Computed values

ωB97M-V/SMD//B3LYP-D4 gives the aqueous cleavage of the Si-N bond of Si(OH)2-NH in the ring Si(OH)2NH(SiH2NH)2 (a cluster model of silicon nitride) by HF (3 further explicit waters, etchant at 1 mol/L, associative path) (remark: this method missed its lab check; ωB97M-V's Si-N barriers are far below those from measured etch rates) a Gibbs free energy of activation ΔG‡ at 25 °C for the greatest climb from the reactants or any previously reached minimum of 39.3 kJ mol⁻¹, a log10 k (Eyring, per bond, k in s⁻¹, 25 °C, 1 M etchant) of 5.9 and a decimal logarithm of the second-order Eyring rate coefficient per bond in dm³ mol⁻¹ s⁻¹ at 25 °C and infinite dilution of 5.9.
ωB97M-V/C-PCM//B3LYP-D4 predicts that the aqueous cleavage of the Ge-Ge bond of Ge(GeH3)(OH)2-GeH3 (a cluster model of germanium) by HF with HCl (1 M pre-complexed etchant, +3 explicit H2O, associative route, alternative to the lowest route found) (remark: this method missed its lab check; ωB97M-V's barriers for Ge and SiGe are far above those from measured etch rates) has a Gibbs free energy of activation ΔG‡ at 25 °C for the greatest climb from the reactants or any previously reached minimum of 152.6 kJ mol⁻¹.
DLPNO-CCSD(T)/CBS//B3LYP-D4 plus ωB97M-V/SMD solvation gives the HF-facilitated reaction of water with Si(OH)₃-SiH₃ (a silicon cluster model) that breaks the Si–Si bond in aqueous solution (microsolvated by 3 extra waters, 1 mol/L etchant, associative route, not the most favorable path found) (remark: this method missed its lab check; a structure keeps a stray imaginary mode) a Gibbs free energy of activation ΔG‡ at 25 °C for the greatest climb from the reactants or any previously reached minimum of 125.9 kJ mol⁻¹.
DLPNO-CCSD(T)/CBS//B3LYP-D4 plus ωB97M-V/SMD solvation predicts that the aqueous cleavage of the Si-H bond of SiH(SiH3)2-H (a cluster model of silicon) by F⁻ (3 further explicit waters, etchant at 1 mol/L, associative path) (remark: this method missed its lab check) has a Gibbs free energy of activation ΔG‡ at 25 °C for the greatest climb from the reactants or any previously reached minimum of 127.8 kJ mol⁻¹ and a log10 k (Eyring, per bond, k in s⁻¹, 25 °C, 1 M etchant) of -9.6.